Simulation summary

Compound  Symmetry  Functional  Result
Lu2Se3  R-3c  GGA-PBEsol  volume 26.3 Å³ per atom
BeMg<sub>2</sub>S<sub>3</sub>  Cc  r²SCAN  shortest distance from S to its first shell of neighbours 2.130 Å; longest distance from S to its first shell of neighbours 2.184 Å